tetragonal barium zirconium lead oxide (Ba₂ZrPbO₆) (I4/m), substitutional nitrogen impurity at the oxygen site (4-fold site), doped with 16.7% nitrogen; DFT (r2SCAN); net spin moment of the cell: 1 μB
cubic Ag2O (Pn-3m), (111) surface, 10.9 Å film; WC; electron affinity: 4.67 eV